First-principles data

Task: estimate the DFT (LDA) result for Li5AgCl6 in C2/m, #12.
Answer: electron effective mass m* 0.53 mₑ

Task: estimate the DFT-r2SCAN result for GaAlBN3 in P3m1, #156 (P = 12 GPa).
Answer: electron effective mass m* 0.40 mₑ

Task: estimate the revTPSS result for GeBr4 in P21/c (at 2 GPa) (remark: doubtful).
Answer: electron effective mass m* 0.75 mₑ

Q: What does DFT-PBEsol give for PbZn5S6 in P3m1, #156?
A: The electron effective mass m* is 0.82 mₑ.

Task: estimate the r²SCAN+rVV10 result for TiPI in P3m1, #156 (remark: doubtful).
Answer: electron effective mass m* 0.95 mₑ

Task: estimate the DFT-PBEsol result for ordered PbS0.2Te0.8 in C2/m, #12 (remark: doubtful).
Answer: electron effective mass m* 0.12 mₑ

Q: What does DFT (LDA) give for Mo2TeS3 in Cm (+3% uniaxial strain along [001]) (remark: doubtful: the k-points may have missed a band edge, or a crossing of bands)?
A: The electron effective mass m* is 0.61 mₑ.

Task: estimate the DFT-PBEsol result for CdZnGeO4 in Imma, #74 ((010) plane strained biaxially by +0.5%).
Answer: electron effective mass m* 0.19 mₑ

Task: estimate the vdW-DF-cx result for Ba2SrZr3O9 in Amm2, #38.
Answer: electron effective mass m* 0.51 mₑ

Task: estimate the WC result for SrFBr in P4/nmm, #129 (keeping the SrFCl lattice).
Answer: electron effective mass m* 0.46 mₑ

Q: What does AM05 give for CsRbPtI6 in F-43m (-1.6% biaxial strain in the (111) plane)?
A: The electron effective mass m* is 0.36 mₑ.

Task: estimate the DFT-PBE result for beta-Si3N4 in P63/m (-1% biaxial strain in the (10-10) plane).
Answer: electron effective mass m* 0.50 mₑ
Experiment gives Si3N4 (amorphous) an electron mass of 0.5 m_e (film, approximate value).

Q: What does TASK give for ordered Hf0.25Zr0.75O2 in P-42m, #111?
A: The electron effective mass m* is 0.91 mₑ.

Q: What does DFT-PBEsol give for K2Li8NbSbO10 in P1, #1?
A: The electron effective mass m* is 0.83 mₑ.

Task: estimate the optB88-vdW result for ordered Ge0.1Si0.9 in I-4m2, #119 (uniaxially strained by +1.6% along [100]).
Answer: electron effective mass m* 0.28 mₑ

Q: What does DFT-r2SCAN give for YSc4GaN6 in Cm, #8 ((100) plane strained biaxially by +0.5%)?
A: The electron effective mass m* is 0.30 mₑ.

Q: What does DFT-PBE give for tantalum(V) oxide (Ta2O5) in Pmmn, #59 ((010) plane strained biaxially by -1.5%) (remark: doubtful)?
A: The electron effective mass m* is 0.43 mₑ.

Task: estimate the DFT-PBEsol result for perovskite barium zirconium sulfide ((010) biaxial strain, ε_∥ = +3%, ε_⊥ = 0).
Answer: electron effective mass m* 0.29 mₑ

Task: estimate the DFT-PBEsol result for Pb3HfZrSnO9 in P3m1.
Answer: electron effective mass m* 0.35 mₑ

Q: What does LAK give for ordered Sn0.25Si0.75O2 in Immm, #71?
A: The electron effective mass m* is 0.36 mₑ.

Task: estimate the PBEsol+D3(BJ) result for tetragonal lanthanum oxychloride in P4/nmm, #129 ((100) plane strained biaxially by +3%).
Answer: electron effective mass m* 1.00 mₑ

Task: estimate the DFT-PBE result for Al3InO6 in R3.
Answer: electron effective mass m* 0.35 mₑ

Q: What does GLLB-SC give for Ga4B3P7 in Cm, #8 (uniaxially strained by +3% along [001])?
A: The electron effective mass m* is 0.33 mₑ.

Q: What does PBE+D4 give for a sheet of indium monotelluride (InTe) (keeping the InSe lattice)?
A: The electron effective mass m* is 0.34 mₑ.